Simulation summary

## the gas-phase reaction AsEt3 + H2O → AsEt2(OH) + C2H6
transition-state theory on ωB97M(2)//PBE0-D3(BJ) results
remark: not checked against measurements; the barrier from the reactants' complex may be much higher
log10(k_obs/s⁻¹) under pseudo-first-order conditions, 100 Pa co-reactant, 200 °C: -26.9
log10(k_obs/s⁻¹) under pseudo-first-order conditions, 100 Pa co-reactant, 300 °C: -21.7
log10(k_obs/s⁻¹) under pseudo-first-order conditions, 100 Pa co-reactant, 400 °C: -18.0

## gas-phase reaction Zr(NEt2)4 + H2S → Zr(NEt2)3(SH) + HNEt2
transition-state theory on PBE0-D3(BJ) results
remark: not checked against measurements; the barrier from the reactants' complex may be much higher
log10(k_obs/s⁻¹) under pseudo-first-order conditions, 100 Pa co-reactant, 200 °C: 2.0
log10(k_obs/s⁻¹) under pseudo-first-order conditions, 100 Pa co-reactant, 300 °C: 1.9
log10(k_obs/s⁻¹) under pseudo-first-order conditions, 100 Pa co-reactant, 400 °C: 1.8

## gas-phase reaction Pt(MeCp)Me3 + HF → Pt(MeCp)Me2F + CH4
transition-state theory on PBE0-D3(BJ) results
remark: not checked against measurements; the barrier from the reactants' complex may be much higher
log10(k_obs/s⁻¹) under pseudo-first-order conditions, 100 Pa co-reactant, 200 °C: -12.7
log10(k_obs/s⁻¹) under pseudo-first-order conditions, 100 Pa co-reactant, 300 °C: -10.0
log10(k_obs/s⁻¹) under pseudo-first-order conditions, 100 Pa co-reactant, 400 °C: -8.1

## gas-phase reaction Si(NMe2)4 + HF → SiF(NMe2)3 + HNMe2
transition-state theory on PBE0-D3(BJ) results
remark: not checked against measurements; the barrier from the reactants' complex may be much higher
log10(k_obs/s⁻¹) under pseudo-first-order conditions, 100 Pa co-reactant, 200 °C: -1.6
log10(k_obs/s⁻¹) under pseudo-first-order conditions, 100 Pa co-reactant, 300 °C: -0.9
log10(k_obs/s⁻¹) under pseudo-first-order conditions, 100 Pa co-reactant, 400 °C: -0.4